(1 0 0) orthorhombic GdCrO3 surface by the study of adsorption in HSE06+D4 (starting from r²SCAN's structures) → HSE06-D4 Ead of H -0.48 eV
LuAl3C3 in P63/mmc, (10-10) surface by the study of adsorption in HSE06+D4 (starting from r²SCAN's structures) (remark: at this coverage) → HSE06-D4 Ead of H -0.42 eV